Formula; Symmetry; Case; Method; Remark; Result; experiment
AuPt; No. 194; -; GGA-PBEsol; -; room-temperature resistivity 6 μΩ cm; Au0.5Pt0.5 (alloy): resistivity = 43.5 μΩ cm (quenched single-phase solid solution, approximate maximum near 50% Au)
Na2GeN2; I4/mmm; -0.75% biaxial strain in the (100) plane; r²SCAN; -; mean atomic volume 16 Å³ per atom; -
Ni2RuMo; No. 119; -; MACE-MPA-0 (machine-learned potential); -; "GH 91.98 GPa; Young's modulus E in the Hill approximation 244.9 GPa; single-crystal elastic constant C11 295.0 GPa; single-crystal elastic constant C12 219.1 GPa; single-crystal elastic constant C13 198.4 GPa; single-crystal elastic constant C33 363.8 GPa"; -
HfSbBi; No. 129; -; r²SCAN; -; "density of electronic states g(E) within roughly 0.4 eV on either side of the Fermi level 0.307 states/eV per atom; maximum zone-centre phonon frequency ω_max of the modelled cell 165.8 cm⁻¹"; -
HfLi2Cl6; No. 148; -; PET-OMat-S+D3(BJ) (machine-learned potential); without LO-TO splitting; highest optical phonon frequency at Γ 330 cm⁻¹; -
PtPdGe2; No. 31; -; PET-MAD-S 1.6 (machine-learned potential); -; "S-wave velocity of the polycrystalline material 2.173 km s⁻¹; Debye temperature ΘD from the average sound velocity 285.8 K"; -
Ga3P2Sb; No. 115; -; GGA-PBEsol; -; mean atomic volume 23 Å³ per atom; -
TaLi3SSe3; No. 160; -; PET-OMAD-S+D3(BJ) (machine-learned potential); doubtful: it relaxed to a cell whose proportions differ from the given one's by over 8%; "single-crystal elastic constant C44 11.45 GPa; ν (Hill average) 0.325; isotropic aggregate VP 2.176 km s⁻¹; S-wave velocity of the polycrystalline material 1.108 km s⁻¹; Debye temperature ΘD from the average sound velocity 125.2 K"; -
Pd3NiSi2; P-4m2; -; PET-OMat-S (machine-learned potential); -; mean atomic volume 15 Å³ per atom; -
AlSiP; No. 160; +1.5% biaxial strain in the (11-20) plane; r²SCAN; -; mean atomic volume 21 Å³ per atom; -
Ni4PdSc; No. 216; +3% uniaxial strain along [110], other dimensions held; GGA-PBEsol; without LO-TO splitting; highest optical phonon frequency at Γ 358 cm⁻¹; -
In2Ga2P3Bi; No. 35; -; HISS+SOC; -; computed band-gap energy 0.3 eV; -
Zn2RbBO3Cl2; No. 155; at 3 GPa; r²SCAN; -; "lowest optical-branch frequency at the BZ center (negative for an imaginary mode) 23.82 cm⁻¹; mean electronic dielectric constant ε∞ 2.513; long-wavelength refractive index n∞ averaged over polarisation directions 1.585; birefringence (ne − no) -0.019"; -
Hf2GeN; No. 194; on the lattice of Ti2GeN; TM; -; density of electronic states g(E) within roughly 0.2 eV on either side of the Fermi level 0.284 states/eV per atom; -
L12 Ru3Nb; No. 221; +2% uniaxial strain along [001], other dimensions held; LDA; without LO-TO splitting; highest optical phonon frequency at Γ 202 cm⁻¹; -
NaPS2; C2/c; on the lattice of NaAsS2; r²SCAN; without LO-TO splitting; highest optical phonon frequency at Γ 475 cm⁻¹; -
Hg3CdSSe3; No. 6; -; GGA-PBEsol; -; "GH 14.27 GPa; Young's modulus E in the Hill approximation 39.28 GPa; maximum zone-centre phonon frequency ω_max of the modelled cell 257.1 cm⁻¹; Cd4SSe3–Hg4SSe3 mixing energy (Pm endmembers as reference) 2.235 meV/atom; ν (Hill average) 0.377; isotropic aggregate VP 3.133 km s⁻¹"; -
Ta2HfGe2Si4; No. 21; -; GGA-PBEsol; -; Debye temperature ΘD from the average sound velocity 489.5 K; -
ZrCu4Te4; No. 121; -; r²SCAN; -; "mass per unit volume 6.357 g/cm³; mean NN distance 2.626 Å; cell length a 6.028 Å; unit cell dimension c 12.31 Å; mean Zr-site bond distance (CN = 10) 2.880 Å"; -
Cu2GeTe3; No. 44; -1% biaxial strain in the (010) plane; GGA-PBEsol; -; lowest optical-branch frequency at the BZ center (negative for an imaginary mode) 44.51 cm⁻¹; -
Sn3CoHf2; No. 65; -; r²SCAN; -; density of electronic states g(E) within roughly 0.2 eV on either side of the Fermi level 0.790 states/eV per atom; -
Cd2ZnMgS2Se2; No. 6; -; SevenNet-0+D3(BJ) (machine-learned potential); -; mean atomic volume 25 Å³ per atom; -
InPdTiMg; No. 99; -; HSE06; -; ΔEf -0.4 eV/atom; -
Ga6P2AsSb3; No. 156; +2.4% uniaxial strain along [0001]; LC-ωPBE; -; computed Eg^dir 4.380 eV; -